At the r2SCAN level, magnesium aluminate in Fd-3m (spinel structure, in shear on (111) along [1-10], other stresses relaxed) (remark: past the first instability in r2SCAN) shows a length of the most stretched Al–O bond at 28% shear strain of 2.104 Å, a length of the most stretched Al–O bond at 31.5% shear strain of 2.152 Å, a length of the most stretched Al–O bond at 35% shear strain of 2.214 Å, a length of the most stretched Al–O bond at 38.5% shear strain of 2.296 Å, a length of the most stretched Al–O bond at 42% shear strain of 2.406 Å and a length of the most stretched Al–O bond at 43.8% shear strain of 2.465 Å.